Computed values

hexagonal boron nitride, B on the N site (B_N), at the measured lattice, charge +1, spin 1/2, about C1 symmetry, nucleus: B with 3 N at 1.44 to 1.46 Å, 3.83 Å from the atom with the most spin by HSE06 hybrid DFT (remark: the state is in doubt; in a test radical the isotropic part was over 25% off the all-electron value) → a_iso(¹¹B) 11.2 MHz, ¹¹B anisotropic hyperfine constant b (A∥ = a + 2b) 1.90 MHz